Calculated properties

formula & method & ground-state multiplicity \\
\hline
gaseous MoCl5(NHMe2) & ωB97M-V//PBE0-D3(BJ) & 2 \\